{"compound": "ordered Ta0.5Nb0.5SnS2Se2", "space_group": "P-1", "method": "LDA", "remark": "doubtful: it includes the strain energy of another functional's geometry", "energy of mixing from NbSnS2Se2 and TaSnS2Se2 in the C2/m structure [meV/atom]": -0.675}